LAK ΔSCF on r²SCAN geometries gives an added C atom (bonded to 1 Al at 2.01 Å, 2 Hf at 2.11 to 2.20 Å and 2 Ti at 2.19 to 2.59 Å; 1.5 Å outside the electrode's outer plane) at C on O's site (1.5 Å outside the electrode's outer plane) in a stack of Ti3AlC(001)/m-HfO2(001)/Ti3AlC(001) stack (remark: atoms' shifts narrowly missed their lab check; one small model of the interface; atoms move off their sites; the stack's own moments are left out) a Fermi-level-referenced C 1s binding energy (calibrated with one measured line) of 282.17 eV and a C 1s XPS chemical shift from the mean line of the electrode interior in the defect-free stack of 0.17 eV.